Calculated properties

Co3Fe4Mn (space group Cmm2, No. 35), biaxial ε∥ = -0.75%, (001) plane by MACE-MPA-0 (machine-learned potential) -> volume 11.4 Å³ per atom
PdPt3Si4 (space group Pm, No. 6), +1.5% [100] uniaxial strain by PBEsol -> density of states within about 0.2 eV of the Fermi level 0.242 states/eV per atom, energy relative to the unstrained cell 1.724 meV/atom, uniaxial stress, positive in tension 2.534 GPa
GeSiO4 (space group Cmmm, No. 65), +3% [100] uniaxial strain by PBEsol -> volume 8.9 Å³ per atom
Sn3S2Se (space group P-3m1) by PBEsol -> volume 24.4 Å³ per atom
Ti3SSe5, sheet, constrained to the Mo3SSe5 lattice by PBE -> electron affinity 5.52 eV
Zr3HfO8 (space group P-4m2, No. 115) by PW91 -> calculated band gap 4.09 eV
FeCaCO2 (space group P4/mmm, No. 123) by SevenNet-0 (machine-learned potential) -> lowest optical phonon at the zone centre (negative if imaginary) 85.71 cm⁻¹
Fe4SeTe3 (space group P4mm, No. 99) by optB88-vdW -> calculated band gap 0.00 eV